{"compound": "O4 Rb3 Sb1", "space_group": "Imm2", "system": "on the lattice of Cs3SbO4", "method": "HSE06", "remark": "doubtful: a label or description may not fit the structure that was computed", "Rb-site bond distance averaged over the first neighbor shell [angstrom]": 3.217}
{"compound": "As4 B1 Ga1 Rb6", "space_group": "C2", "method": "HSE06", "Rb-site bond distance averaged over the first neighbor shell [angstrom]": 3.744}